Compound  Symmetry  Case  Functional  Calculated smallest valence-to-conduction band gap at the same k-point [eV]
KTaF6  R-3m  on the lattice of TlTaF6  evGW@r²SCAN  12.60